Computed values

SiC(110) [F-43m] grown on NdAlO3(10-14) by r2SCAN+rVV10 → work per unit area to separate the interface into two free surfaces 3.32 J/m^2, shortest interatomic distance across the interface 1.68 Å, dipole potential step across the interface 1.75 eV
Fm-3m CaF2(111) on Pmn21 Ag3PSe4(010) by r2SCAN+rVV10 → work per unit area to separate the interface into two free surfaces 0.333 J/m^2, shortest interatomic distance across the interface 2.56 Å, dipole potential step across the interface -0.329 eV
Fm-3m RbCl(110) on R-3m NaInS2(10-14) by r2SCAN+rVV10 → work per unit area to separate the interface into two free surfaces 0.310 J/m^2, shortest interatomic distance across the interface 2.84 Å, dipole potential step across the interface -1.06 eV
SrSiO3(10-1) grown on NiBr2(0001) by r2SCAN+rVV10 → work per unit area to separate the interface into two free surfaces 0.201 J/m^2, shortest interatomic distance across the interface 2.97 Å, dipole potential step across the interface 0.108 eV